1. bare MgO(100) surface, ligand transfer O* + Hhfac → O-H* + hfac*, which hands hfac to a top Mg atom (originally bonded to 5 O), periodic surface cell, 1.41 nm² in area: r²SCAN+rVV10 length of the O–Mg bond formed in the reaction, in the product geometry 2.24 angstrom, length of the H–O bond formed in the reaction, in the product geometry 0.98 angstrom